Computed values

Ni4TiHf (#216); WC (remark: doubtful: it includes the strain energy of another functional's geometry); formation enthalpy -0.45 eV/atom